We ran PBE0-D3(BJ) on the gas-phase reaction BiCl2(OEt) → BiCl2 + OEt and found that its r(Bi-O), leaving ligand, reactant geometry is 2.026 Å, its total Wiberg-Mayer bond order to the leaving ligand is 0.81, its relaxed force constant of the bond that breaks is 297 N/m, its Σq_Bader over the atoms of the leaving ligand, reactant state is -0.55 e and its De to unrelaxed fragments is 284 kJ/mol.